Simulation summary

* Hf₃Ta₃Al₆C₁₀ (space group P3m1), at 10 GPa: PET-OMat-S (machine-learned potential) cell volume per atom 11.1 Å³/atom